monoclinic Sb1 Se4 U1 (#12) by r2SCAN => bulk modulus 19 GPa
NiAs-type RhBi (#194) by r2SCAN+rVV10 => magnetic moment 0.0 μB per atom
tetragonal C3 Ta1 Zr2 (#139), (110) surface by r2SCAN => work function 3.5 eV
Ca7AlMo8O32 (P1) by r2SCAN => formation energy -2.7 eV per atom